Simulation summary

Formula; Symmetry; System; Method; Remark; Energy of adsorption of H2O [eV]
CeThTi6O16; Cm; (110) surface; r2SCAN; -; -1.22
Ba3O2(O2); P4/nmm; (0 0 1) slab; r2SCAN; -; -0.51
BeSn2Si2O7; P-421m; (001) surface; r2SCAN; -; -0.37
Zr(TeO3)2 (0 1 0) surface; P2_1/c; -; r2SCAN; -; -0.72
CeTh7O16 (0001) surface; R-3m; -; r2SCAN; with the H2O split; -0.76